First-principles data

Formula  Space group  Case  Theory  Lowest Os–Pd antisite pair formation energy [eV]
cubic Os1 Pd1 Sb6  No. 201  elements: Os and Pd  r²SCAN  0.32